Simulation summary

dehydroxylated α-quartz SiO₂(0001) with a siloxane-bridge termination, band of the symmetric Hf-N stretch of N bonded to two C and Hf (mixed with the rock of CH3 bonded to C; one mode per cell) at the reacting site after the step Hf(NEtMe)4 → Hf(NEtMe)3* + NEtMe*, supercell cross-section 1.4 nm² by r2SCAN+rVV10 (remark: the product may have lower forms) -> mean length of the bonds involved in the stretch 2.032 Å, Cartesian harmonic force constant k coupling the two atoms along their bond 18.6 eV/Å², relative weight of the specified vibration in the band 30 %
pristine m-HfO₂(-111) surface, band of the Si-Cl stretch of Cl bonded to Hf and Si (mixed with the symmetric Si-Cl stretch of Cl bonded to Si; skeletal bend at Si bonded to three Cl and O; one mode per cell) at the reacting site after the step SiCl4 → SiCl3* + Cl*, supercell cross-section 1.3 nm² by rev-vdW-DF2 (remark: the product may have lower forms) -> mean length of the bonds involved in the stretch 2.099 Å
Si(111) surface with all other sites capped by H, band of the Si-H stretch of SiH bonded to three Si (2 modes per cell) beside the reacting site before the step B2H6(g) → BH3* + BH3(g) (at two neighbouring top atoms (bare Si and bare Si)), supercell cross-section 1.2 nm² by rev-vdW-DF2 -> mean length of the bonds involved in the stretch 1.508 Å
OH-terminated amorphous InGaZnO₄ (6.9 OH nm⁻²), band of the In-O stretch of OH bonded to Al and In (mixed with the bend of OH bonded to Al and In; the lower in wavenumber of 2 such; one mode per cell) at the reacting site before the step O-H* + O-AlMe2* → (O)2AlMe* + CH4 (earlier: AlMe3 monomer binds at O-H and loses Me as CH4), supercell cross-section 1.2 nm² by rev-vdW-DF2 (remark: one small patch, and a learned potential made the glass) -> mean length of the bonds involved in the stretch 2.200 Å
β-Si₃N₄(0001) functionalized with NH₂ at 6.0/nm² and NH at 6.0/nm², band of the C-C stretch of CH2 bonded to C and Si (mixed with the rock of CH3 bonded to C; the higher in wavenumber of 2 such; one mode per cell) at the reacting site after the step N-H* + Si(nPr)Cl3 → N-Si(nPr)Cl2* + HCl, supercell cross-section 1.5 nm² by rev-vdW-DF2 (remark: the product may have lower forms) -> mean length of the bonds involved in the stretch 1.532 Å
hydroxylated α-Al₂O₃(0001) with a bridging OH density of 15.3 nm⁻², band of the C-H stretch of CH bonded to two C and Ru (4 modes per cell) at the reacting site after the step O-H* + Ru(EtCp)2 → O-Ru(EtCp)* + EtCpH, supercell cross-section 1.4 nm² by rev-vdW-DF2 (remark: the product may have lower forms) -> mean length of the bonds involved in the stretch 1.091 Å
bare Ru(0001), band of the antisymmetric C-H stretch of CH3 bonded to three Ru (2 modes per cell) at the reacting site before the step Me* → CH2* + H* (earlier: Me is adsorbed alone), 1.0 nm² cell by r2SCAN+rVV10 -> mean length of the bonds involved in the stretch 1.116 Å, Cartesian harmonic force constant k coupling the two atoms along their bond 24.8 eV/Å²
clean GaN(10-10), band of the antisymmetric Ga-N stretch of N bonded to three Ga and Mo (the highest in wavenumber of 3 such; one mode per cell) at the reacting site after the step MoO2Cl2 → MoO2Cl* + Cl*, supercell cross-section 1.0 nm² by PBEsol (remark: the product may have lower forms) -> mean length of the bonds involved in the stretch 1.989 Å